Simulation summary

r2SCAN+U gives Ga2O8V3 (C2/c, No. 15) a mean on-site force constant Φii of Ga of 329 N/m, a mean on-site force constant Φii of V of 322 N/m and a mean on-site force constant Φii of O of 239 N/m.
r2SCAN+U gives α-FeLiO4P a Li a-axis RMS displacement at 298 K of 0.144 Å, an rms displacement of Li along the b axis at 298 K of 0.124 Å, an rms displacement of Li along c at 298 K of 0.124 Å, a Fe a-axis RMS displacement at 298 K of 0.075 Å, an rms displacement of Fe along the b axis at 298 K of 0.073 Å and an rms displacement of Fe along c at 298 K of 0.080 Å.